HSE06 with spin–orbit coupling predicts that free carriers (electrons) in trigonal ZnSnTeO6 [P321] has a S (900 K, doping 1e+18 cm⁻³) of -472 uV/K, a S (900 K, doping 1e+19 cm⁻³) of -277 uV/K and a S (900 K, doping 1e+20 cm⁻³) of -111 uV/K.
r²SCAN with spin–orbit coupling gives free carriers (electrons) in monoclinic HgCdSe2 [Cm] (remark: The undoped crystal's own electrons and holes change the coefficient by 10 μV/K or more up to 10¹⁸ per cm³ at 600 K and up to 10¹⁹ at 900 K, and the second set's often at heavier doping and lower temperature too. Those values hang on the gap, and on giving electrons and holes the same relaxation time. r2SCAN usually makes a gap too narrow. HSE06 gives these bands a gap of 0.54 eV) a S (900 K, doping 1e+18 cm⁻³) of -90 uV/K and a S (900 K, doping 1e+19 cm⁻³) of -103 uV/K.
HSE06 with spin–orbit coupling predicts that p-type conduction in vacancy-ordered double perovskite Cs2SnCl6 [Fm-3m] has a S (900 K, doping 1e+18 cm⁻³) of 837 uV/K, a S (900 K, doping 1e+19 cm⁻³) of 639 uV/K, a S (900 K, doping 1e+20 cm⁻³) of 441 uV/K and a S (900 K, doping 1e+21 cm⁻³) of 245 uV/K.
HSE06 with spin–orbit coupling gives electrons in Ag2TiF6 [P-31m] (remark: The electrons are so heavy that they may hop rather than move in bands, which the calculation assumes) a S (900 K, doping 1e+18 cm⁻³) of -889 uV/K, a S (900 K, doping 1e+19 cm⁻³) of -691 uV/K, a S (900 K, doping 1e+20 cm⁻³) of -493 uV/K and a S (900 K, doping 1e+21 cm⁻³) of -294 uV/K.
r²SCAN with spin–orbit coupling gives p-type conduction in monoclinic Ag2HgSnTe2S2 [C2] (remark: The undoped crystal's own electrons and holes change the coefficient by 10 μV/K or more up to 10¹⁸ per cm³ at 300 K, up to 10¹⁹ at 600 K and up to 10²⁰ at 900 K, and the second set's often at heavier doping and lower temperature too. Those values, of which some even have their sign reversed, hang on the gap, and on giving electrons and holes the same relaxation time. r2SCAN usually makes a gap too narrow. HSE06 gives these bands a gap of 0.58 eV) a S (900 K, doping 1e+18 cm⁻³) of -96 uV/K, a S (900 K, doping 1e+19 cm⁻³) of -9 uV/K, a S (900 K, doping 1e+20 cm⁻³) of 283 uV/K and a S (900 K, doping 1e+21 cm⁻³) of 151 uV/K.
r²SCAN with spin–orbit coupling predicts that free carriers (electrons) in alpha-BaZn2As2 [Pnma] (remark: The undoped crystal's own electrons and holes change the coefficient by 10 μV/K or more up to 10¹⁸ per cm³ at 600 K and up to 10¹⁹ at 900 K, and the second set's often at heavier doping and lower temperature too. Those values hang on the gap, and on giving electrons and holes the same relaxation time. r2SCAN usually makes a gap too narrow. HSE06 gives these bands a gap of 0.72 eV) has a S (900 K, doping 1e+18 cm⁻³) of -186 uV/K, a S (900 K, doping 1e+19 cm⁻³) of -325 uV/K, a S (900 K, doping 1e+20 cm⁻³) of -179 uV/K and a S (900 K, doping 1e+21 cm⁻³) of -66 uV/K.
r²SCAN with spin–orbit coupling predicts that p-type conduction in rhombohedral BaZnCr2O8 [R-3] has a S (900 K, doping 1e+18 cm⁻³) of 846 uV/K, a S (900 K, doping 1e+19 cm⁻³) of 648 uV/K, a S (900 K, doping 1e+20 cm⁻³) of 449 uV/K and a S (900 K, doping 1e+21 cm⁻³) of 249 uV/K.
HSE06 with spin–orbit coupling gives p-type conduction in monoclinic C12H6N4O2Zn [Pc] a S (900 K, doping 1e+18 cm⁻³) of 692 uV/K, a S (900 K, doping 1e+19 cm⁻³) of 493 uV/K, a S (900 K, doping 1e+20 cm⁻³) of 295 uV/K and a S (900 K, doping 1e+21 cm⁻³) of 105 uV/K.
r²SCAN with spin–orbit coupling gives free carriers (electrons) in tetragonal KTlCl4 [I41/a] a S (900 K, doping 1e+18 cm⁻³) of -619 uV/K, a S (900 K, doping 1e+19 cm⁻³) of -422 uV/K, a S (900 K, doping 1e+20 cm⁻³) of -233 uV/K and a S (900 K, doping 1e+21 cm⁻³) of -87 uV/K.
HSE06 with spin–orbit coupling gives electrons in Zr3SnO8 [I-42m] a S (900 K, doping 1e+18 cm⁻³) of -750 uV/K, a S (900 K, doping 1e+19 cm⁻³) of -552 uV/K, a S (900 K, doping 1e+20 cm⁻³) of -358 uV/K and a S (900 K, doping 1e+21 cm⁻³) of -185 uV/K.
HSE06 with spin–orbit coupling gives p-type conduction in triclinic C14H12CdN8S2 [P-1] a S (900 K, doping 1e+18 cm⁻³) of 706 uV/K, a S (900 K, doping 1e+19 cm⁻³) of 507 uV/K, a S (900 K, doping 1e+20 cm⁻³) of 309 uV/K and a S (900 K, doping 1e+21 cm⁻³) of 115 uV/K.
HSE06 with spin–orbit coupling predicts that electrons in Y3BiO7 [Cmcm] has a S (900 K, doping 1e+18 cm⁻³) of -589 uV/K, a S (900 K, doping 1e+19 cm⁻³) of -392 uV/K, a S (900 K, doping 1e+20 cm⁻³) of -204 uV/K and a S (900 K, doping 1e+21 cm⁻³) of -63 uV/K.
HSE06 with spin–orbit coupling gives electrons in Ba5P4 [Cmce] a S (900 K, doping 1e+18 cm⁻³) of -777 uV/K, a S (900 K, doping 1e+19 cm⁻³) of -585 uV/K, a S (900 K, doping 1e+20 cm⁻³) of -386 uV/K and a S (900 K, doping 1e+21 cm⁻³) of -185 uV/K.
r²SCAN with spin–orbit coupling gives electrons in MgGeF6 [Fm-3m] a S (900 K, doping 1e+18 cm⁻³) of -571 uV/K, a S (900 K, doping 1e+19 cm⁻³) of -374 uV/K and a S (900 K, doping 1e+20 cm⁻³) of -187 uV/K.
HSE06 with spin–orbit coupling gives free carriers (electrons) in triclinic NbSbF10 [P-1] (remark: The electrons are so heavy that they may hop rather than move in bands, which the calculation assumes) a S (900 K, doping 1e+18 cm⁻³) of -798 uV/K, a S (900 K, doping 1e+19 cm⁻³) of -599 uV/K, a S (900 K, doping 1e+20 cm⁻³) of -400 uV/K and a S (900 K, doping 1e+21 cm⁻³) of -196 uV/K.
r²SCAN with spin–orbit coupling gives electrons in Cu2CdSiTe2Se2 [Fmm2] (remark: The undoped crystal's own electrons and holes change the coefficient by 10 μV/K or more up to 10¹⁹ per cm³ at 900 K, and the second set's often at heavier doping and lower temperature too. Those values hang on the gap, and on giving electrons and holes the same relaxation time. r2SCAN usually makes a gap too narrow. HSE06 gives these bands a gap of 1.08 eV) a S (900 K, doping 1e+18 cm⁻³) of -265 uV/K, a S (900 K, doping 1e+19 cm⁻³) of -284 uV/K and a S (900 K, doping 1e+20 cm⁻³) of -134 uV/K.
r²SCAN with spin–orbit coupling predicts that free carriers (electrons) in cubic GaAl3N4 [P-43m] has a S (900 K, doping 1e+18 cm⁻³) of -633 uV/K, a S (900 K, doping 1e+19 cm⁻³) of -435 uV/K, a S (900 K, doping 1e+20 cm⁻³) of -242 uV/K and a S (900 K, doping 1e+21 cm⁻³) of -84 uV/K.
r²SCAN with spin–orbit coupling gives free carriers (electrons) in monoclinic SrTiSiO5 [C2/c] a S (900 K, doping 1e+18 cm⁻³) of -840 uV/K, a S (900 K, doping 1e+19 cm⁻³) of -641 uV/K, a S (900 K, doping 1e+20 cm⁻³) of -443 uV/K and a S (900 K, doping 1e+21 cm⁻³) of -248 uV/K.
r²SCAN with spin–orbit coupling predicts that p-type conduction in tetragonal Ag2BeSiSe4 [I-4] has a S (900 K, doping 1e+18 cm⁻³) of 792 uV/K, a S (900 K, doping 1e+19 cm⁻³) of 593 uV/K, a S (900 K, doping 1e+20 cm⁻³) of 395 uV/K and a S (900 K, doping 1e+21 cm⁻³) of 199 uV/K.
HSE06 with spin–orbit coupling predicts that p-type conduction in monoclinic BaHf(AsO4)2 [C2/m] has a S (900 K, doping 1e+18 cm⁻³) of 835 uV/K, a S (900 K, doping 1e+19 cm⁻³) of 636 uV/K, a S (900 K, doping 1e+20 cm⁻³) of 438 uV/K and a S (900 K, doping 1e+21 cm⁻³) of 242 uV/K.
HSE06 with spin–orbit coupling gives free carriers (electrons) in rhombohedral Sc3O3(PO4) [R3m] a S (900 K, doping 1e+18 cm⁻³) of -814 uV/K, a S (900 K, doping 1e+19 cm⁻³) of -615 uV/K, a S (900 K, doping 1e+20 cm⁻³) of -416 uV/K and a S (900 K, doping 1e+21 cm⁻³) of -214 uV/K.
HSE06 with spin–orbit coupling predicts that p-type conduction in double perovskite La2MgTiO6 has a S (900 K, doping 1e+18 cm⁻³) of 838 uV/K, a S (900 K, doping 1e+19 cm⁻³) of 640 uV/K, a S (900 K, doping 1e+20 cm⁻³) of 442 uV/K and a S (900 K, doping 1e+21 cm⁻³) of 251 uV/K.
HSE06 with spin–orbit coupling gives p-type conduction in CsCl-type IrAl a S (900 K, doping 1e+18 cm⁻³) of -8 uV/K, a S (900 K, doping 1e+19 cm⁻³) of -8 uV/K, a S (900 K, doping 1e+20 cm⁻³) of -8 uV/K and a S (900 K, doping 1e+21 cm⁻³) of -4 uV/K.
r²SCAN with spin–orbit coupling gives free carriers (electrons) in trigonal Na2PdC2 [P-3m1] (remark: The undoped crystal's own electrons and holes change the coefficient by 10 μV/K or more up to 10¹⁸ per cm³ at 900 K, and the second set's often at heavier doping and lower temperature too. Those values hang on the gap, and on giving electrons and holes the same relaxation time. r2SCAN usually makes a gap too narrow. HSE06 gives these bands a gap of 1.49 eV) a S (900 K, doping 1e+18 cm⁻³) of -464 uV/K, a S (900 K, doping 1e+19 cm⁻³) of -379 uV/K, a S (900 K, doping 1e+20 cm⁻³) of -194 uV/K and a S (900 K, doping 1e+21 cm⁻³) of -64 uV/K.